## amorphous ternary oxide containing indium and gallium in a mole ratio of 2 to 1, O atom (bonded to 2 In and 1 Ga; 2.77 Å from the defect) at interstitial H (charge -1; as H on metal; nearest metals In at 1.8 Å, In at 2.0 Å, In at 3.0 Å, In at 3.4 Å and Ga at 3.5 Å)
r²SCAN results
remark: not checked against measurements; a learned potential made the glass; usually not the lowest form at this charge; includes a lasting rearrangement of the glass; without the cell's charged background, about 0.2 eV higher per unit of positive charge; with the core hole its sign may differ
initial-state oxygen 1s core-electron binding energy minus its mean value in the film without defects: -0.12 eV
initial-state ΔBE(O 1s) vs. the same atom without the defect: -0.04 eV

## amorphous In-Ga-Zn oxide (In:Ga:Zn = 2:3:1), O atom (bonded to 1 In and 2 Ga; 2.71 Å from the defect) at an O vacancy with one H 3.0 Å away (charge -1; as H on metal; the missing O was bonded to 2 Ga and 1 Zn; the metals nearest to the vacant site are Zn at 1.8 Å, In at 2.0 Å, In at 2.5 Å, Ga at 3.3 Å and Ga at 3.5 Å)
r²SCAN results
remark: not checked against measurements; a learned potential made the glass; metals trap two of the electrons, and in HSE06 such forms are almost never as stable as charge +1; includes a lasting rearrangement of the glass; without the cell's charged background, about 0.2 eV higher per unit of positive charge; with the core hole its sign may differ
initial-state oxygen 1s core-electron binding energy minus its mean value in the film without defects: -0.11 eV
initial-state ΔBE(O 1s) vs. the same atom without the defect: 0.42 eV

## amorphous ternary oxide containing gallium and zinc in a mole ratio of 5 to 1, O atom (bonded to 2 Ga; to 3 Ga without the defect; 2.06 Å from the defect) at an O vacancy (charge +2; the missing O was bonded to 4 Ga; nearest metals Ga at 2.0 Å, Ga at 2.1 Å, Ga at 2.3 Å, Ga at 2.4 Å and Ga at 3.6 Å)
r²SCAN results
remark: not checked against measurements; a learned potential made the glass; without the cell's charged background, about 0.2 eV higher per unit of positive charge; with the core hole its sign may differ
initial-state oxygen 1s core-electron binding energy minus its mean value in the film without defects: -0.64 eV
initial-state ΔBE(O 1s) vs. the same atom without the defect: -0.42 eV

## amorphous ternary oxide containing indium and gallium in a mole ratio of 1 to 5, O atom (of a hydroxyl; neighbours Ga at 2.00 Å (which has 5 O), In at 2.23 Å (6 O), Ga at 2.26 Å (6 O); H at 0.981 Å; 0.98 Å from the defect) at interstitial H (charge +1; as a hydroxyl; nearest metals Ga at 2.4 Å, Ga at 2.6 Å, Ga at 2.7 Å, In at 2.8 Å and In at 2.9 Å)
r²SCAN results
remark: not checked against measurements; a learned potential made the glass; without the cell's charged background, about 0.2 eV higher per unit of positive charge; with the core hole its sign may differ
initial-state oxygen 1s core-electron binding energy minus its mean value in the film without defects: 0.73 eV
initial-state ΔBE(O 1s) vs. the same atom without the defect: 1.29 eV

## amorphous ternary oxide containing gallium and zinc in a mole ratio of 2 to 1, O atom (bonded to 3 Ga; 3.50 Å from the defect) at an O vacancy (charge 0; the missing O was bonded to 2 Ga and 2 Zn; nearest metals Zn at 2.1 Å, Ga at 2.2 Å, Ga at 2.2 Å, Zn at 2.3 Å and Ga at 3.5 Å)
r²SCAN results
remark: not checked against measurements; a learned potential made the glass; with the core hole its sign may differ
initial-state oxygen 1s core-electron binding energy minus its mean value in the film without defects: 0.20 eV
initial-state ΔBE(O 1s) vs. the same atom without the defect: -0.21 eV